ScGe2SbTe5 (P3m1), under biaxial strain of +1% in the (0001) plane, other dimensions fixed by rev-vdW-DF2 → mean nearest-neighbor separation 2.945 angstrom, smallest first-neighbour distance of germanium 2.922 angstrom, distance from germanium to the furthest atom in its first coordination sphere 3.119 angstrom
ZrSeTe, atomically thin sheet by GGA-PBEsol → mean nearest-neighbor separation 2.735 angstrom, vertical distance between the top and bottom atoms 3.389 angstrom, a 3.798 angstrom, mean Zr-site bond distance (CN = 6) 2.776 angstrom
KSr2AsBr2 (P-6m2), in the KSr2AsI2 lattice by GGA-PBEsol → mean nearest-neighbor separation 3.283 angstrom, mean Br-site bond distance (CN = 6) 3.469 angstrom
BaHgO2 (R-3m), +2.4% strain along [1-100], no Poisson relaxation by GGA-PBE → mean nearest-neighbor separation 2.191 angstrom, smallest first-neighbour distance of mercury 2.002 angstrom, distance from mercury to the furthest atom in its first coordination sphere 2.002 angstrom
Ni4GeSi3 (Pm), +1.5% strain along [100], no Poisson relaxation by GGA-PBE → mean nearest-neighbor separation 2.315 angstrom, smallest first-neighbour distance of germanium 2.366 angstrom, distance from germanium to the furthest atom in its first coordination sphere 2.768 angstrom
B2NAs (C2/m), in the B2NP lattice by rev-vdW-DF2 → mean nearest-neighbor separation 1.612 angstrom, mean As-site bond distance (CN = 3) 2.045 angstrom
tantalum monocarbide (Fm-3m), in the PaC lattice by GGA-PBEsol → mean nearest-neighbor separation 2.515 angstrom, mean Ta-site bond distance (CN = 6) 2.515 angstrom
Al7P2As5 (R3m), under biaxial strain of +1% in the (0001) plane, other dimensions fixed by GGA-PBE → mean nearest-neighbor separation 2.453 angstrom, smallest first-neighbour distance of phosphorus 2.395 angstrom, distance from phosphorus to the furthest atom in its first coordination sphere 2.450 angstrom
TaIr3 (Pm-3m), in the ZrIr3 lattice by GGA-PBE → mean nearest-neighbor separation 2.812 angstrom, mean Ta-site bond distance (CN = 12) 2.812 angstrom
Ga3PAs2 (Imm2), in the In3PAs2 lattice by GGA-PBEsol → mean nearest-neighbor separation 2.570 angstrom, mean Ga-site bond distance (CN = 4) 2.607 angstrom
barium tin tetrafluoride (P21) by GGA-PBE (remark: doubtful) → mean nearest-neighbor separation 2.305 angstrom, unit-cell parameter c 8.683 angstrom
mercury(II) bromide, atomically thin sheet by r²SCAN → mean nearest-neighbor separation 2.659 angstrom, vertical distance between the top and bottom atoms 3.326 angstrom, a 4.150 angstrom, mean Br-site bond distance (CN = 2) 2.659 angstrom
hcp rhenium, +1.6% strain along [1-100], no Poisson relaxation by GGA-PBE → mean nearest-neighbor separation 2.760 angstrom, smallest first-neighbour distance of rhenium 2.760 angstrom, distance from rhenium to the furthest atom in its first coordination sphere 2.806 angstrom
K2TaNbO6 (Amm2), under biaxial strain of +1.5% in the (001) plane, other dimensions fixed by GGA-PBEsol → mean nearest-neighbor separation 2.141 angstrom, smallest first-neighbour distance of niobium 1.917 angstrom, distance from niobium to the furthest atom in its first coordination sphere 2.094 angstrom
Sr2TiNbO6 (P4/mmm), under biaxial strain of +3% in the (001) plane, other dimensions fixed by GGA-PBE → mean nearest-neighbor separation 2.183 angstrom, smallest first-neighbour distance of niobium 2.006 angstrom, distance from niobium to the furthest atom in its first coordination sphere 2.064 angstrom
Ga2PAs (P3m1), on the lattice of Al2PAs by GGA-PBE → mean nearest-neighbor separation 2.410 angstrom, mean Ga-site bond distance (CN = 4) 2.433 angstrom
tantalum(IV) selenide, atomically thin sheet, isotropic in-plane strain of +1.2% by GGA-PBE → mean nearest-neighbor separation 2.624 angstrom, vertical distance between the top and bottom atoms 3.329 angstrom, smallest first-neighbour distance of selenium 2.624 angstrom, distance from selenium to the furthest atom in its first coordination sphere 2.624 angstrom
PbSn (P3m1), on the lattice of PbGe by GGA-PBEsol → mean nearest-neighbor separation 2.958 angstrom, average distance from the Sn site to its first coordination shell 2.940 angstrom
ScYN2 (P3m1), in the ScInN2 lattice by GGA-PBE → mean nearest-neighbor separation 2.293 angstrom, mean Y-site bond distance (CN = 6) 2.354 angstrom
TiSn2SSe5 (P3m1), +3% uniaxial strain along [11-20] by r²SCAN+D3(BJ) (remark: doubtful: the cells may differ in a second way, such as a distortion that only some of them made, so their differences needn't come from the stated change) → mean nearest-neighbor separation 2.614 angstrom, smallest first-neighbour distance of selenium 2.559 angstrom
tetragonal PbTiO3 (P4mm), +2% biaxial strain in the (001) plane, other dimensions held by GGA-PBEsol → mean nearest-neighbor separation 2.009 angstrom, smallest first-neighbour distance of lead 2.507 angstrom, distance from lead to the furthest atom in its first coordination sphere 2.848 angstrom
RbLaAl2Ge2 (Pmm2), in the CsLaAl2Ge2 lattice by GGA-PBE → mean nearest-neighbor separation 2.833 angstrom, mean Rb-site bond distance (CN = 12) 3.594 angstrom
TaNbAsP (Imm2), +2% uniaxial strain along [100], other dimensions held by GGA-PBE → mean nearest-neighbor separation 2.582 angstrom, smallest first-neighbour distance of tantalum 2.589 angstrom, distance from tantalum to the furthest atom in its first coordination sphere 2.639 angstrom
zinc-blende CdSe (F-43m), +1.5% biaxial strain in the (111) plane, other dimensions held by GGA-PBEsol → mean nearest-neighbor separation 2.658 angstrom, smallest first-neighbour distance of cadmium 2.658 angstrom, distance from cadmium to the furthest atom in its first coordination sphere 2.665 angstrom
trigonal tellurium, +1.6% strain along [1-100], no Poisson relaxation by GGA-PBEsol → mean nearest-neighbor separation 2.906 angstrom, smallest first-neighbour distance of tellurium 2.904 angstrom, distance from tellurium to the furthest atom in its first coordination sphere 2.910 angstrom
Hg2STe (P-4m2), +1.5% strain along [001], no Poisson relaxation by GGA-PBEsol → mean nearest-neighbor separation 2.656 angstrom, smallest first-neighbour distance of mercury 2.608 angstrom, distance from mercury to the furthest atom in its first coordination sphere 2.799 angstrom
TiNbGeSi3 (C2), +1% strain along [100], no Poisson relaxation by GGA-PBEsol → mean nearest-neighbor separation 2.562 angstrom, smallest first-neighbour distance of silicon 2.546 angstrom, distance from silicon to the furthest atom in its first coordination sphere 3.281 angstrom
In3Ga2AlAs6 (Cm), on the lattice of In3Ga2AlSb6 by r²SCAN → mean nearest-neighbor separation 2.709 angstrom, mean As-site bond distance (CN = 4) 2.752 angstrom
HfZr3O8 (Amm2), under biaxial strain of -3% in the (001) plane, other dimensions fixed by r²SCAN → mean nearest-neighbor separation 2.043 angstrom, smallest first-neighbour distance of zirconium 2.047 angstrom, distance from zirconium to the furthest atom in its first coordination sphere 2.052 angstrom
CsMoF3 (Pm-3m), in the CsMnF3 lattice by GGA-PBEsol → mean nearest-neighbor separation 2.322 angstrom, mean Mo-site bond distance (CN = 6) 2.144 angstrom
SrPt2 (Fd-3m), on the lattice of BaPt2 by GGA-PBEsol → mean nearest-neighbor separation 2.951 angstrom, mean Sr-site bond distance (CN = 16) 3.308 angstrom
Al7GaN4P4 (Pm), shear strain of +1.5% between the [010] and [001] directions by GGA-PBEsol → mean nearest-neighbor separation 2.049 angstrom, smallest first-neighbour distance of nitrogen 1.923 angstrom, distance from nitrogen to the furthest atom in its first coordination sphere 2.138 angstrom